Calculated properties

DFT-PBEsol predicts that the band of the bend of OH bonded to Si (mixed with the Si-O stretch of OH bonded to Si; one mode per cell) at the reacting site after the step H2O(g) → OH* + H* (at the two atoms of one dimer (bare Si and bare Si)) on bare Si(001)-2×1 (computational cell 2.4 nm² in area) (remark: not checked against measurements; the product may have lower forms; rough, from few k-points) has a per-cell infrared absorption intensity summed over x and y in the surface plane of 190 km/mol. HSE06 (relaxed in HSE06) gives low-density a-InGaZnO4 (5.53 g/cm³) with interstitial Cl (site where it sits as a chloride ion in charge state -1, Cl bonded to two Zn atoms at 2.23 and 2.44 Å, EF at the CBM, relative to ½Cl2) (remark: a learned potential made the glass; not checked against measurements; one site in one model) a formation energy in charge state -1 of -1.45 eV. DFT-r2SCAN predicts that an O atom (bonded to 2 Ga and 1 Zn; 3.08 Å from the defect) at an O vacancy holding one H (charge -1; as H on metal; the missing O was bonded to 1 In and 2 Ga; nearest metals Ga at 1.6 Å, In at 1.7 Å, Ga at 2.1 Å, In at 3.5 Å and In at 3.6 Å) in amorphous InGaZnO_x (In/Ga/Zn molar ratio 4/1/1) (remark: not checked against measurements; a learned potential made the glass; it may ionize in a larger cell; metals trap two of the electrons, and in HSE06 such forms are almost never as stable as charge +1; without the cell's charged background, about 0.2 eV higher per unit of positive charge; with the core hole its sign may differ) has an O 1s binding energy shift in the initial-state approximation, relative to the O mean in the pristine film of 0.09 eV and an O 1s binding energy shift in the initial-state approximation, relative to the same atom without the defect of -0.18 eV. PBEsol on r2SCAN+rVV10 geometries predicts that iron substituted on the hafnium site at the 180° domain wall on (010) in ferroelectric Pca2_1 Hf0.5Zr0.5O2 (wall propagation by O passage through the cation plane, tetragonal mode flipped with zero polar-layer shift (local Pbca stacking), (001)-layered cations, defect charge -1, located at (0, 0, 0) of the nonpolar prototype cell, areal defect density 1/(53 Å²)) (remark: not checked against measurements) has a pristine-wall migration barrier for the same area of wall of 0.729 eV. a mean-field microkinetic model on RPBE//rev-vdW-DF2 (worse than guessing on published processes) predicts that thermal ABC-type ALD of TiN (A = Ti(C6H6)2, B = NH3, C = H2) on N/Ti-terminated TiN(100) (doses: 10 Pa for 2 s then 100 Pa for 10 s then 100 Pa for 10 s, with 5 s purges) (remark: this model missed its lab check; the model lacks some of a nitride's states, so a lack of growth may be false; growth from the precursor alone may be false; the model has no sink for the precursor's carbon, so any that stays limits growth; no growth of TiN; that may be false, as this functional puts deposition too far uphill) has a net N atom uptake per ALD cycle at 400 °C of 0.00 atoms/nm² and a net Ti atom uptake per ALD cycle at 400 °C of 0.00 atoms/nm². RPBE + harmonic transition-state theory on rescaled r2SCAN geometries and vibrations gives N migration by the interstitial mechanism in VSi2 in P6222 (in the fastest direction, within the (001) plane, under 1 bar each of NH3 and H2, as if the solution stayed dilute and no compound formed) (remark: not checked against measurements) a log10 permeability in atoms/(m·s) at 100 °C of -20.3, a log10 permeability in atoms/(m·s) at 400 °C of -1.0 and a log10 permeability in atoms/(m·s) at 800 °C of 8.2. LAK on r2SCAN geometries gives an O atom (bonded to 2 Ga and 1 Zn; 2.99 Å from the defect) at interstitial H (charge -1; as H on metal; nearest metals Ga at 1.5 Å, Zn at 2.4 Å, Ga at 2.5 Å, Ga at 2.9 Å and Ga at 3.3 Å) in a-Ga-Zn-O (cation ratio Ga:Zn = 2:1) (remark: such values missed their lab check; a learned potential made the glass; usually not the lowest form at this charge) a ¹⁷O quadrupolar coupling constant C_Q of 4.86 MHz. DFT-HSE06 predicts that a C vacancy near the interface of Al2O3 on 4H-SiC(0001) (1.4 Å into the 4H-SiC from interface 1, the Si face, (0001), of 4H-SiC against Al2O3, at a site bonded to 4 Si, Fermi level at the VBM of 4H-SiC, against graphite) (remark: one site in one model; the defect moves or rebonds away from this site; not checked against measurements) has a defect formation energy in charge state +2 of 0.53 eV and a defect formation energy in charge state +1 of 2.65 eV. LDA on r2SCAN+rVV10 geometries predicts that a free-standing wurtzite (P6_3mc) ZnO(0001) slab with 6 cation layers (2×2 lateral cell of 36 Å², positive face decorated with OH⁻ and negative face with H⁺, 2 per face per cell) (remark: not checked against measurements) has a surface energy σ (mean of both faces, relative to the crystal and free H2O at 0 K) of 0.49 J m-2 and a total energy minus the energies of bulk wurtzite (B4, P63mc) and isolated H2O at 0 K of 92.3 meV per cation. RPBE on r2SCAN geometries gives dissolved Na in MoN in Pnma (rich limits set by the pure elements or spontaneous vacancies, ignoring other compounds) (remark: not checked against measurements; the perfect host can distort, which makes this less sure; this route is in doubt) an equilibrium interstitial diffusion activation energy Q in the Mo-rich limit, measured from its lowest-energy site of 8.97 eV and an equilibrium interstitial diffusion activation energy Q in the N-rich limit, measured from its lowest-energy site of 9.41 eV. r2SCAN+rVV10 gives the reaction O-H* + SiH3(NsBu2) → O-SiH3* + HNsBu2 (first ligand exchange; NsBu2 = di-sec-butylamido) on amorphous SiO2 with a surface OH density of 4.1 nm⁻² (simulation box cross-sectional area: 1.45 nm2) (remark: one patch of a glass that a learned potential made) a change in outward dipole moment per cell from the pre-reaction to the post-reaction surface (any gaseous product removed) of 0.09 e Å. DFT-r2SCAN gives an O atom (bonded to 3 In at 2.05 to 2.12 Å) in amorphous InGaZnO_x (In/Ga/Zn molar ratio 10/1/1) (non-defective cell, melt-quench realization 6) (remark: such values missed their lab check; a learned potential made the glass) a ¹⁷O quadrupolar coupling constant C_Q of 4.42 MHz and an EFG tensor asymmetry of 0.69.